First-principles data

Formula & Space group & System & Method & Remark & Result \\
\hline
MgCaSr$_{2}$Cl$_{8}$ & Immm, orthorhombic & - & r2SCAN & - & hole mass (harmonic mean over directions) 2.301 m_e; energy of mixing from SrCaCl4 and SrMgCl4 in the Cmmm structure 2.294 meV/atom \\
TaNaBr$_{6}$ & C2/m, monoclinic & sheet, 2-layer slab & SG4 & - & hole mass (harmonic mean over directions) 2.425 m_e \\
Ir$_{4}$SbAs$_{3}$S$_{4}$ & R3, rhombohedral & - & LDA & - & hole mass (harmonic mean over directions) 0.519 m_e \\
VNbZr$_{2}$O$_{8}$F$_{2}$ & Cm, monoclinic & - & LDA+U & doubtful & hole mass (harmonic mean over directions) 6.155 m_e \\